Q: What does hybrid DFT (HSE06) give for V_In–H complex near the a-HfO2/a-In2O3 interface (a-In2O3 side of interface 1, d = 0.8 Å) (remark: one site in one model; a metastable level; this method missed its lab check)?
A: The transition level above valence band of amorphous In2O3 (+1/0) is 1.03 eV.